orthorhombic BiIn2Te3 (space group Immm), interstitial Ar by r2SCAN+rVV10 => Ar-induced change in net cell magnetic moment (one atom added) 0.00 μ_B